Calculated properties

| Crystal | Space group | Method | Rigidity modulus [GPa] | Young's modulus [GPa] |
|---|---|---|---|---|
| GeSi | P-3m1 | DFT-r2SCAN | 62 | 150 |